Simulation summary

Task: estimate the optB86b-vdW result for SnSbAsTe in P21/m.
Answer: volume 28.2 Å³ per atom

Q: What does r2SCAN+rVV10 give for BiCl6Lu in P-6, hexagonal?
A: The volume is 24.1 Å³ per atom.

Q: What does r2SCAN+rVV10 give for K2P2Pt in Cmcm, orthorhombic?
A: The magnetic moment is 0.00 μB per atom.

Q: What does HSE give for BH2NaO12S3 in P1, triclinic?
A: The calculated least direct gap is 8.38 eV.

Q: What does r²SCAN give for Sr2CoAl2O7 in P-421m?
A: The calculated band gap is 1.05 eV.

Task: estimate the GGA-PBE result for BIr2Sm in P6222, hexagonal.
Answer: density 13.87 g/cm³, energy above competing phases 113 meV/atom and states at Fermi level 0.49 per eV per atom

Q: What does r2SCAN+rVV10 give for SrZrSe2S in Pnma?
A: The volume is 24.9 Å³ per atom.

Task: estimate the r²SCAN result for GdMg3N3 in P63/mmc, hexagonal.
Answer: largest atomic moment 6.91 μB, magnetisation 0.87 T and lead of parallel spins over the best other order 0.0 meV per magnetic atom

Task: estimate the r²SCAN result for IrS6Sn2Tl in P63/mcm, hexagonal.
Answer: density 4.97 g/cm³, energy above competing phases -74 meV/atom and cohesive energy 3.94 eV/atom

Task: estimate the GGA-PBE result for Ba3CrO5 in I4/mcm, tetragonal.
Answer: volume 17.6 Å³ per atom

Q: What does G₀W₀@r2SCAN give for gallium(III) arsenide?
A: The least direct gap by G0W0 from r2SCAN is 1.45 eV and the excess of the least direct gap over the band gap by G0W0 from r2SCAN is 0.00 eV.
Experiment gives it a band gap of 1.43 eV (zincblende).

Task: estimate the GGA-PBE result for Ag2Mg4Tm3 in P-62m, hexagonal.
Answer: volume 23.8 Å³ per atom